Calculated properties

| Formula | Case | Functional | Remark | Adsorption energy penalty vs. the clean surface (positive = weaker binding) [eV] |
|---|---|---|---|---|
| H2 adsorbed on Ru(0001) precovered with 9.8 NH per nm² | 1.02 nm² cell | r2SCAN+rVV10//rev-vdW-DF2 | the same calculation in rev-vdW-DF2 missed its lab check on clean surfaces; it may split as it lands; it binds differently on the clean surface | 0.57 |